Computed values

4H-SiC in P63mc, O–P complex (O(C)–P(Si)), 4H polytype, charge +2, spin 1/2, on the hexagonal site of C and the quasi-cubic site of Si, about Cs symmetry, nucleus: Si with 4 C at 1.86 to 1.91 Å, 2.9 Å from the atom with the most spin, mean of 2 alike by DD-PBE0 on HSE06 geometries => integrated spin magnetization in the atom's Voronoi volume 0.028 electrons
N-for-O substitution in amorphous In-Zn oxide with 2 In to every 1 Zn, at an O site originally bonded to Zn at 1.98 Å, In at 2.12 Å, In at 2.12 Å, In at 2.59 Å by HSE06 (remark: a learned potential made the glass; not checked against measurements, and a related check on crystals missed; one site in one model) => trap level Et − Ev (+1/−1) 1.39 eV
lanthanum-doped wurtzite Al0.83Sc0.17N (2.08% of cation sites), stress-free, one quasi-random Al39Sc8LaN48 cell, single domain by r2SCAN (remark: the same calculation in r2SCAN+rVV10 missed its lab check) => d33 10.1 pm/V, d31 -3.9 pm/V, d15 -3.4 pm/V, d33,f piezo coefficient of a clamped thin film (c-axis direction) 6.70 pm/V
pristine (100) surface of TiN, bis(ethylcyclopentadienyl)ruthenium adsorbed on a full inhibitor layer of hexamethyldisilazane (bound by SiMe3(NHSiMe3) → Si2C6H18N* + ½ H2; 1.7 per nm²), less one molecule per cell,, 1.78 nm² cell by rev-vdW-DF2//r2SCAN+rVV10 (remark: not checked against measurements) => molecular ΔE_ads (negative for binding) -1.16 eV
aqueous cleavage of the Si-H bond of SiH(SiH3)2-H (a cluster model of silicon) by OH⁻ with N(CH3)4⁺, 3 further explicit waters, etchant at 1 mol/L, its parts already together, an alternative to the lowest path found, associative path by PBE0-D3(BJ)/SMD//B3LYP-D4 (remark: this method missed its lab check) => activation free energy at 25 °C (largest rise from the reactants or any earlier minimum) 76.2 kJ/mol
isolated neutral Ni–Br diatomic system, lowest electronic state found, positive if the Br end is positive by scalar-relativistic r2SCAN => dipole moment at R = 0.25 Å 3.30 D, dipole moment at R = 0.3 Å 2.97 D, dipole moment at R = 0.35 Å 1.06 D, dipole moment at R = 0.4 Å 1.37 D, dipole moment at R = 0.45 Å 3.34 D, dipole moment at R = 0.5 Å 3.03 D
gas-phase dissociative ionization e⁻ + Rh(allyl)(CO) → Rh(allyl) + CO⁺ + 2 e⁻ by B2GP-PLYP-D3(BJ)//ωB97X-D3(BJ) (remark: not checked against measurements) => thermochemical threshold Eth(0 K) 16.14 eV
CCCCC* dissociation to CCC* + C2* on CoSi2(111)-Si by harmonic transition-state theory on rev-vdW-DF2 (remark: this method missed its lab check on barriers; the surface itself rearranges) => lg(k_fwd/s⁻¹) at 200 °C -3.4, lg(k_fwd/s⁻¹) at 300 °C -0.5, lg(k_fwd/s⁻¹) at 400 °C 1.6, log10 kb (s⁻¹ per site, unit coverages) at 300 °C 6.1
reaction ZnCl2(NH3)(g) + e⁻ → ZnCl2(g) + NH3⁺(g) + 2e⁻ by ωB97M-V//ωB97X-D3(BJ) (remark: not checked against measurements) => thermochemical threshold Eth(0 K) 10.96 eV
non-crystalline Zr2Al2O7, reaction Zr-O + H2O → Zr-OH + H-O of one molecule with one Zr-O bond, at one 2.28 Å bond picked as typical, with the attacked Zr bonded to 8 O, and the leaving O to 2 Al and 2 Zr at angles of 99°, 102° and 135° to the bond by r2SCAN on r2SCAN+rVV10 geometries (remark: barely checked against measurements; a learned potential made the glass; other bonds change too; probably about 0.2 eV too low, to judge by coupled cluster on molecules; the search is unsure in glasses with a metal; the highest of 2 saddles; the attacked bond doesn't fully break; a higher saddle may lie on the way) => barrier height ΔE‡ relative to the infinitely separated molecule and glass 2.35 eV, activation energy Ea from the lowest-energy pre-reaction state at the bond 0.27 eV
Al2O3 on SiO2 (both amorphous), O atom (bonded to 3 Al at 1.74 to 1.92 Å; 1.0 Å into the amorphous Al2O3 from the interface) in a stack by HSE06 ΔSCF (remark: atoms' shifts narrowly missed their lab check; one small model of the interface) => O 1s BE shift (reference: mean peak position inside the amorphous Al2O3 film) -0.21 eV
cubic W in Im-3m, self-supporting film (orientation (111), thickness 3.02 nm), 33 atomic layers, 300 K, current along [1-21] by PBEsol on rescaled r2SCAN geometries (remark: not checked against measurements) => Sharvin conductance per unit width 17.1 G₀/nm, G_ballistic/A 0.440 ×10¹⁵ S/m², area-normalized ballistic conductance relative to bulk 0.466, electrical conductivity normalized to the bulk value for the same constant relaxation time 0.249
amorphous InGaZnO4 of low density (4.75 g/cm³), Zn atom (neighbours O at 1.89, 2.02 and 2.11 Å; H at 1.75 Å; nearest metal Ga at 2.82 Å; 1.71 Å from the defect) at an O vacancy holding one H (charge 0; as H on metal; the missing O was bonded to 1 In, 1 Ga and 1 Zn; nearest metals Zn at 1.7 Å, Ga at 1.9 Å, In at 2.8 Å, Ga at 3.2 Å and Zn at 3.7 Å) by r2SCAN (remark: not checked against measurements; a learned potential made the glass; it may ionize in a larger cell; the isotropic part lacks core polarization; this form is never the stable one in HSE06) => A_iso(⁶⁷Zn) 74.1 MHz, smallest-magnitude ⁶⁷Zn A-tensor principal component 70.5 MHz, intermediate-magnitude ⁶⁷Zn A-tensor principal component 71.4 MHz, ⁶⁷Zn HFC tensor principal value of greatest magnitude 80.3 MHz
1 ML H(fcc)/Ru(0001), C atom (in C6H19N2Si, which has no bond to the surface; bonded to 3 H and Si; C-Si 1.87 Å) of reacted SiMe2(NMe2)2 (turned into C6H19N2Si (with H from the slab, with no bond to the surface)), coverage 0.99 per nm² by r2SCAN on r2SCAN+rVV10 geometries (remark: other products may be lower; a charge-transfer final state, so the main line may lie higher) => Q_Bader of C (final state, incl. core-hole charge) -1.54 e, number of electrons gained by the adsorbate on core-hole formation from Bader analysis, which overestimates the charge transfer 0.78
the gas-phase dissociative ionization e⁻ + Y(NH2)2 → Y(NH2)⁺ + NH2 + 2 e⁻ by B2GP-PLYP-D3(BJ)//ωB97X-D3(BJ) (remark: not checked against measurements) => thermochemical threshold Eth(0 K) 9.66 eV
gaseous SnH3(OSiMe3), name: trihydrido(trimethylsiloxo)tin by ωB97M-V//ωB97X-D3(BJ) => Sn 5p weight in the excess-electron MO of the relaxed anion 47 %, Sn 5s weight in the excess-electron MO of the relaxed anion 18 %, H 1s weight in the excess-electron MO of the relaxed anion 17 %, O 2p weight in the excess-electron MO of the relaxed anion 11 %, RMS radius of the excess-electron orbital in the relaxed anion 2.1 angstrom
the gas-phase dissociative ionization e⁻ + BMe2(NH2) → BMe(NH2) + CH3⁺ + 2 e⁻ by PBE0-D3(BJ)//ωB97X-D3(BJ) (remark: not checked against measurements) => thermochemical threshold Eth(0 K) 14.29 eV
the gas-phase dissociative ionization e⁻ + Rh(SiH3)(CO)3 → Rh(CO)3⁺ + SiH3 + 2 e⁻ by B2GP-PLYP-D3(BJ)//ωB97X-D3(BJ) (remark: not checked against measurements) => thermochemical threshold Eth(0 K) 10.57 eV
amorphous 3:1:1 indium-gallium-zinc oxide, O atom (bonded to 2 In and 1 Ga; 3.37 Å from the defect) at an O vacancy (charge +2; the missing O was bonded to 4 In; nearest metals In at 2.4 Å, Ga at 2.4 Å, In at 2.6 Å, In at 2.7 Å and In at 2.7 Å) by r2SCAN (remark: not checked against measurements; a learned potential made the glass; the structure isn't a minimum in HSE06; without the cell's charged background, about 0.2 eV higher per unit of positive charge; with the core hole its sign may differ) => ΔEB(O 1s, initial state) with respect to the pristine-film O average 0.17 eV, initial-state O 1s core-level binding energy shift relative to the same atom in the defect-free structure 0.04 eV
gaseous SiCl3OCH(CH3)2, 10 Pa in 100 Pa of N2 by unimolecular rate theory on ωB97M(2)//PBE0-D3(BJ) (remark: the same calculation in ωB97M-V missed its lab check on main-group rates) => log10(total rate constant/s⁻¹) for single-step unimolecular thermal decomposition at 100 °C -17.9, log10(total rate constant/s⁻¹) for single-step unimolecular thermal decomposition at 200 °C -11.2, log10(total rate constant/s⁻¹) for single-step unimolecular thermal decomposition at 300 °C -6.8, log10(total rate constant/s⁻¹) for single-step unimolecular thermal decomposition at 400 °C -3.7, temperature where the summed rate of all one-step unimolecular decomposition channels equals 0.01 s⁻¹ 470 °C
reaction CuO(dmap)* → CuO* + dmap* on Cu(111), dmap: 1-dimethylamino-2-propoxide by RPBE//rev-vdW-DF2 => activation barrier relative to the adsorbed reactant 0.89 eV
scandium-doped wurtzite GaN (8.33% of cation sites), (0001) film at -1% biaxial strain, one quasi-random Ga44Sc4N48 cell, single domain by LDA (remark: not checked against measurements) => 33 component of the piezoelectric stress tensor e 0.85 C/m2, 31 component of the piezoelectric stress tensor e -0.57 C/m2, 15 component of the piezoelectric stress tensor e -0.37 C/m2, effective thin-film piezoelectric coefficient e31,f -0.83 C/m2
gas-phase dissociative ionization e⁻ + Zn(OSiMe3)2 → Zn(OSiMe3)⁺ (rearranged) + OSiMe3 + 2 e⁻ by r2SCAN-D4//ωB97X-D3(BJ) (remark: not checked against measurements) => thermochemical threshold Eth(0 K) 10.38 eV
Hf0.5Zr0.5O2 (polar orthorhombic, No. 29) doped with Gd and Ta on 3.12% and 3.12% of the cation sites respectively, stress-free, one quasi-random Hf15Zr15GdTaO64 cell, uniform polarization reversal with the polar and spacer layers swapping roles by HSE06 on r2SCAN+rVV10 geometries (remark: another path to the same state is lower; 4f levels left out) => theoretical energy gap (at the transition state) 5.77 eV
AlHI2* → AlHI* + I* on Al/Ni-terminated NiAl(110) by r2SCAN+rVV10//rev-vdW-DF2 (remark: the same calculation in rev-vdW-DF2 missed its lab check) => activation barrier relative to the adsorbed reactant 0.05 eV, transition-state energy relative to the gas-phase reactant -2.45 eV
α-cristobalite SiO2(101) with 4.9 single Si-OH groups per nm², reaction O-H* + GaEt3 → O-GaEt2* + C2H6 (first ligand exchange), 1.63 nm² cell by r2SCAN+rVV10 (remark: not checked against measurements) => pre-reaction adsorption energy, negative when bound -1.00 eV, E_rxn (separated products vs. separated reactants) -1.49 eV, best-site reaction energy including product desorption, from separated reactants to separated products (best of the sites found) -1.94 eV, energy of the adsorbed products relative to the separated reactants, before desorption -1.87 eV, E_des (product) 0.38 eV
reactant complex of the gas-phase abstraction Ti(N(CH3)2)4 + H → Ti(CH3NCH2)(N(CH3)2)3 + H2, doublet by PW6B95-D3(BJ)//ωB97X-D3(BJ) (remark: not checked against measurements) => H − H(separated reactants) at 298 K -31.5 kJ/mol
calcium and niobium co-doped ZrO2, monoclinic P21/c polymorph, 3.12% and 6.25% of cation sites respectively, stress-free, one quasi-random Zr29Nb2CaO64 cell by r2SCAN+rVV10 (remark: not checked against measurements) => shortest lattice parameter of the pseudocubic cell 5.122 angstrom, intermediate pseudocubic lattice parameter 5.231 angstrom, largest of the three pseudocubic cell lengths 5.282 angstrom
reaction Al(N(CH3)2)2(EtCp)* → Al(N(CH3)2)(EtCp)* + N(CH3)2* on Al/Ir-terminated IrAl(110) by rev-vdW-DF2 => stretched Al-N bond length in the TS geometry (bond breaking) 2.47 angstrom, magnitude of the imaginary frequency at the transition state in the rigid-slab approximation 288 1/cm, Bader charge on the adsorbate in the transition state (net) -0.28 e, zero-point energy correction to the forward activation energy -0.05 eV
amorphous In-Ga-Zn oxide (In:Ga:Zn = 1:3:2), O atom (bonded to 1 In and 2 Ga; to 2 Ga without the defect; 2.57 Å from the defect) at an O vacancy holding one H (charge -1; as H on metal; the missing O was bonded to 2 In and 1 Ga; nearest metals In at 1.4 Å, In at 1.8 Å, Ga at 2.3 Å, Zn at 3.4 Å and Zn at 3.4 Å) by HSE06 on r2SCAN geometries (remark: such values missed their lab check; a learned potential made the glass; metals trap two of the electrons, and in HSE06 such forms are almost never as stable as charge +1) => oxygen-17 quadrupolar coupling C_Q 4.34 MHz
hafnon (HfSiO4), vacancy–vacancy complex (v(O)–v(O)), charge -3, spin 1/2, about C1 symmetry, nucleus: O with 1 Si at 1.62 Å and 2 Hf at 2.17 to 2.36 Å, 3.7 Å from the atom with the most spin by DD-PBE0 on HSE06 geometries (remark: the sign means little, as η is near 1) => ¹⁷O nuclear quadrupole coupling e²Qq/h 2.75 MHz
amorphous 3:1:2 indium-gallium-zinc oxide, O atom (of a hydroxyl; neighbours In at 2.27 Å (which has 6 O), In at 2.30 Å (5 O), In at 2.32 Å (6 O); H at 0.977 Å; 0.98 Å from the defect) at interstitial H (charge -1; as a hydroxyl; nearest metals In at 2.3 Å, In at 2.4 Å, In at 2.4 Å, In at 2.8 Å and In at 2.9 Å) by r2SCAN ΔSCF (remark: a learned potential made the glass; it may ionize in a larger cell; metals trap two of the electrons, and in HSE06 such forms are almost never as stable as charge +1; without the cell's charged background, about 0.2 eV higher per unit of positive charge) => core-electron binding energy shift ΔCEBE of O 1s from the O mean in the defect-free film 1.38 eV